Calculated properties

C15 LaOs2 in Fd-3m, cubic (at the r2SCAN equilibrium geometry) was studied in r2SCAN + Boltzmann transport with a constant relaxation time (remark: this method missed its lab check on Hall coefficients for a constant mean free path), where its ordinary low-field Hall coefficient R_H at 295 K (negative for electrons) equals 1.93 ×10⁻¹⁰ m³/C. Within LAK + Boltzmann transport with a constant mean free path, LaMgRh in Pnma, orthorhombic (crystal structure from r2SCAN, cell edges b, a, c in order of increasing length) (remark: the same calculation in r2SCAN missed its lab check; so anisotropic that a polycrystal's value can lie far from the mean) is found to have an ordinary Hall effect (OHE) coefficient in a weak a-axis magnetic field at 295 K (negative for electrons) of -6.18 ×10⁻¹⁰ m³/C, a low-field ordinary Hall constant at 295 K for a field applied along the b direction (positive if hole-like) of -4.25 ×10⁻¹⁰ m³/C, a low-field ordinary Hall coefficient R_H at 295 K for B ∥ c of -0.032 ×10⁻¹⁰ m³/C and a direction-averaged ordinary low-field Hall coefficient R_H at 295 K (negative for electrons) of -3.49 ×10⁻¹⁰ m³/C. Within LAK + Boltzmann transport with a constant relaxation time, LiPt2 in Fd-3m, cubic (at the r2SCAN equilibrium geometry) (remark: the same calculation in r2SCAN missed its lab check on Hall coefficients for a constant mean free path) is found to have an ordinary low-field Hall coefficient R_H at 295 K (negative for electrons) of 1.95 ×10⁻¹⁰ m³/C. Within r2SCAN + Boltzmann transport with a constant relaxation time, ScRu2 in P63/mmc (r2SCAN structure) (remark: this method missed its lab check on Hall coefficients for a constant mean free path; a component's sign depends on the scattering that is assumed; so anisotropic that a polycrystal's value can lie far from the mean) is found to have an ordinary Hall effect (OHE) coefficient in a weak a-axis magnetic field at 295 K (negative for electrons) of 2.46 ×10⁻¹⁰ m³/C, a low-field ordinary Hall coefficient R_H at 295 K for B ∥ c of 2.78 ×10⁻¹⁰ m³/C and a direction-averaged ordinary low-field Hall coefficient R_H at 295 K (negative for electrons) of 2.56 ×10⁻¹⁰ m³/C. Within r2SCAN + Boltzmann transport with a constant mean free path, Hf2Be17 in R-3m, rhombohedral (at the r2SCAN equilibrium geometry) (remark: this method missed its lab check; the bands' parts of the mean Hall coefficient nearly cancel, so unequal scattering could change even its sign) is found to have an ordinary Hall effect (OHE) coefficient in a weak a-axis magnetic field at 295 K (negative for electrons) of 2.80 ×10⁻¹⁰ m³/C, a low-field ordinary Hall coefficient R_H at 295 K for B ∥ c of 2.06 ×10⁻¹⁰ m³/C and a direction-averaged ordinary low-field Hall coefficient R_H at 295 K (negative for electrons) of 2.55 ×10⁻¹⁰ m³/C. Within LAK + Boltzmann transport with a constant mean free path, ZrIrSn in P-62c, hexagonal (at the r2SCAN equilibrium geometry) (remark: the same calculation in r2SCAN missed its lab check; so anisotropic that a polycrystal's value can lie far from the mean) is found to have an ordinary Hall effect (OHE) coefficient in a weak a-axis magnetic field at 295 K (negative for electrons) of -9.94 ×10⁻¹⁰ m³/C, a low-field ordinary Hall coefficient R_H at 295 K for B ∥ c of -22.4 ×10⁻¹⁰ m³/C and a direction-averaged ordinary low-field Hall coefficient R_H at 295 K (negative for electrons) of -14.1 ×10⁻¹⁰ m³/C. Within HSE06 + Boltzmann transport with a constant mean free path, SrAu3Ge in P4/nmm, tetragonal (at the r2SCAN equilibrium geometry) (remark: the same calculation in r2SCAN missed its lab check) is found to have an ordinary Hall effect (OHE) coefficient in a weak a-axis magnetic field at 295 K (negative for electrons) of -3.85 ×10⁻¹⁰ m³/C, a low-field ordinary Hall coefficient R_H at 295 K for B ∥ c of -2.09 ×10⁻¹⁰ m³/C and a direction-averaged ordinary low-field Hall coefficient R_H at 295 K (negative for electrons) of -3.27 ×10⁻¹⁰ m³/C. Within r2SCAN + Boltzmann transport with a constant mean free path, IrIn2 in Fddd, orthorhombic (crystal structure from r²SCAN, cell edges a, b, c in order of increasing length) (remark: this method missed its lab check; the bands' parts of the mean Hall coefficient nearly cancel, so unequal scattering could change even its sign) is found to have an ordinary Hall effect (OHE) coefficient in a weak a-axis magnetic field at 295 K (negative for electrons) of -1.12 ×10⁻¹⁰ m³/C, a low-field ordinary Hall constant at 295 K for a field applied along the b direction (positive if hole-like) of 3.96 ×10⁻¹⁰ m³/C, a low-field ordinary Hall coefficient R_H at 295 K for B ∥ c of 0.435 ×10⁻¹⁰ m³/C and a direction-averaged ordinary low-field Hall coefficient R_H at 295 K (negative for electrons) of 1.09 ×10⁻¹⁰ m³/C. Within r2SCAN + spin-orbit coupling + Boltzmann transport with a constant mean free path, Li2Tl in Cmcm, orthorhombic (DFT-r2SCAN optimised structure, a_0 < c_0 < b_0) (remark: the same calculation in r2SCAN missed its lab check) is found to have an ordinary Hall effect (OHE) coefficient in a weak a-axis magnetic field at 295 K (negative for electrons) of -0.536 ×10⁻¹⁰ m³/C, a low-field ordinary Hall constant at 295 K for a field applied along the b direction (positive if hole-like) of 1.14 ×10⁻¹⁰ m³/C, a low-field ordinary Hall coefficient R_H at 295 K for B ∥ c of 2.31 ×10⁻¹⁰ m³/C and a direction-averaged ordinary low-field Hall coefficient R_H at 295 K (negative for electrons) of 0.970 ×10⁻¹⁰ m³/C. WC-type ZrTe (at the r2SCAN equilibrium geometry) was studied in HSE06 + Boltzmann transport with a constant relaxation time (remark: the same calculation in r2SCAN missed its lab check on Hall coefficients for a constant mean free path; its Fermi surface is small, so slight doping could change this greatly; a component's sign depends on the scattering that is assumed), where its ordinary Hall effect (OHE) coefficient in a weak a-axis magnetic field at 295 K (negative for electrons) equals 384 ×10⁻¹⁰ m³/C, its low-field ordinary Hall coefficient R_H at 295 K for B ∥ c equals 212 ×10⁻¹⁰ m³/C and its direction-averaged ordinary low-field Hall coefficient R_H at 295 K (negative for electrons) equals 327 ×10⁻¹⁰ m³/C. Within r2SCAN + Boltzmann transport with a constant mean free path, half-Heusler MgNiBi (at the r2SCAN equilibrium geometry) (remark: this method missed its lab check) is found to have an ordinary low-field Hall coefficient R_H at 295 K (negative for electrons) of 2.11 ×10⁻¹⁰ m³/C. Within r2SCAN + Boltzmann transport with a constant mean free path, Zr5GaSn3 in P63/mcm (r2SCAN structure) (remark: this method missed its lab check; the mean Hall coefficient's sign depends on the scattering that is assumed; may not be converged; the bands' parts of the mean Hall coefficient nearly cancel, so unequal scattering could change even its sign; so anisotropic that a polycrystal's value can lie far from the mean) is found to have an ordinary Hall effect (OHE) coefficient in a weak a-axis magnetic field at 295 K (negative for electrons) of -0.893 ×10⁻¹⁰ m³/C, a low-field ordinary Hall coefficient R_H at 295 K for B ∥ c of -0.387 ×10⁻¹⁰ m³/C and a direction-averaged ordinary low-field Hall coefficient R_H at 295 K (negative for electrons) of -0.725 ×10⁻¹⁰ m³/C. HfBe2 in P6/mmm (r2SCAN structure) was studied in r2SCAN + Boltzmann transport with a constant relaxation time (remark: this method missed its lab check on Hall coefficients for a constant mean free path; the lattice has imaginary phonons at 295 K in one or more functionals), where its ordinary Hall effect (OHE) coefficient in a weak a-axis magnetic field at 295 K (negative for electrons) equals 0.732 ×10⁻¹⁰ m³/C, its low-field ordinary Hall coefficient R_H at 295 K for B ∥ c equals 3.48 ×10⁻¹⁰ m³/C and its direction-averaged ordinary low-field Hall coefficient R_H at 295 K (negative for electrons) equals 1.65 ×10⁻¹⁰ m³/C. Within HSE06 + Boltzmann transport with a constant relaxation time, La5Pb3P in P6_3/mcm, hexagonal (at the r2SCAN equilibrium geometry) (remark: the same calculation in r2SCAN missed its lab check on Hall coefficients for a constant mean free path; its Fermi surface is small, so slight doping could change this greatly; this method found a gap on its coarse mesh, which may be false; the mean Hall coefficient's sign depends on the scattering that is assumed) is found to have an ordinary Hall effect (OHE) coefficient in a weak a-axis magnetic field at 295 K (negative for electrons) of 327 ×10⁻¹⁰ m³/C, a low-field ordinary Hall coefficient R_H at 295 K for B ∥ c of -175 ×10⁻¹⁰ m³/C and a direction-averaged ordinary low-field Hall coefficient R_H at 295 K (negative for electrons) of 159 ×10⁻¹⁰ m³/C. rutile TaO2 in P4_2/mnm, tetragonal (at the r2SCAN equilibrium geometry) was studied in PBEsol + Boltzmann transport with a constant relaxation time (remark: the same calculation in r2SCAN missed its lab check on Hall coefficients for a constant mean free path; the lattice has imaginary phonons at 295 K in one or more functionals; so anisotropic that a polycrystal's value can lie far from the mean), where its ordinary Hall effect (OHE) coefficient in a weak a-axis magnetic field at 295 K (negative for electrons) equals -1.61 ×10⁻¹⁰ m³/C, its low-field ordinary Hall coefficient R_H at 295 K for B ∥ c equals -2.29 ×10⁻¹⁰ m³/C and its direction-averaged ordinary low-field Hall coefficient R_H at 295 K (negative for electrons) equals -1.84 ×10⁻¹⁰ m³/C. L12 TiPt3 in Pm-3m, cubic (at the r2SCAN equilibrium geometry) was studied in r2SCAN + Boltzmann transport with a constant mean free path (remark: this method missed its lab check; the mean Hall coefficient's sign depends on the scattering that is assumed; may not be converged; the bands' parts of the mean Hall coefficient nearly cancel, so unequal scattering could change even its sign), where its ordinary low-field Hall coefficient R_H at 295 K (negative for electrons) equals -0.079 ×10⁻¹⁰ m³/C.